DFT results

MoTeO6 in R-3 by r2SCAN → highest polar longitudinal frequency 896 cm-1
tetragonal ordered SrZr$_{0.5}$Ti$_{0.5}$O$_3$ in I4/m by r2SCAN (remark: has imaginary modes) → highest polar longitudinal frequency 750 cm-1
trigonal ZnNiSnF$_6$ in P312 by r²SCAN+U and HSE06 → highest polar longitudinal frequency 470 cm-1
tetragonal Ba2YCu3O6 in P4/mmm by PBEsol+U → highest polar longitudinal frequency 648 cm-1